r2SCAN+rVV10 gives the CuAl2-type iron hemiboride(101) surface (8.0 Å thin film) a DOS near EF (about ±0.2 eV) of 0.434 states/eV per atom, an electron spin polarization in an energy window around EF of -33.51 % and a largest local spin magnetic moment μ_spin of 2.795 μB.